Compound; Space group; Method; Remark; K/G; Longitudinal sound velocity [km s⁻¹]; Transverse sound velocity [km s⁻¹]; Average sound speed v_avg [km s⁻¹]; Debye temperature θ_D [K]; Minimal lattice thermal conductivity (k_min) [W/m·K]
Y-Co-Al compound Y2CoAl3; R-3m; DFT-r2SCAN; metallic, and in good metals electrons carry most of the heat; 1.40; 6.02; 3.64; 4.02; 449; 1.0
tetragonal niobium oxyphosphate; -; DFT-r2SCAN; -; 1.02; 5.90; 3.85; 4.22; 547; 1.4